{"formula": "melt-quenched amorphous Sn15Ge12Se73 (at.%)", "xc": "r2SCAN+rVV10", "remark": "a learned potential made the glass", "dielectric constant (electronic part)": 7.56, "static dielectric constant κ": 12.6}
{"formula": "melt-quenched amorphous Sb12Te88 (at.%)", "xc": "r2SCAN+rVV10", "remark": "a learned potential made the glass", "density [g/cm^3]": 5.88}
{"formula": "melt-quenched amorphous SiO2–ZrO2–GeO2–Al2O3 (58.6 mol% SiO2, 23 mol% ZrO2, 13.6 mol% GeO2, 4.7 mol% Al2O3)", "xc": "r2SCAN with HSE06's shift", "remark": "a learned potential made the glass", "computed optical band gap Eg from the Tauc plot [eV]": 5.801, "n(633 nm)": 1.643}
{"formula": "melt-quenched amorphous Ge50S30Ga20", "xc": "r2SCAN+rVV10", "remark": "a learned potential made the glass; this method failed its lab check; its conductivities tend to be low", "kAF (T = 300 K) [W/mK]": 0.339, "thermal diffusivity D at T = 300 K [mm²/s]": 0.201}